Calculations on a surface N atom (bonded to 2 H and 2 Si; donating 2 H bonds to N; 1.4 Å below the adsorbate-free surface's top heavy atom) beside intact adsorbed GeCl4 on β-Si3N4(0001) surface with 6.0 NH2 and 6.0 NH groups per nm² (0.67 nm⁻² coverage) with r2SCAN on r2SCAN+rVV10 geometries (remark: a bond of the surface opens) yield a N Bader charge (ground state) of -1.85 e and a Bader atomic charge q(N) in the core-hole final state, hole charge counted of -1.56 e.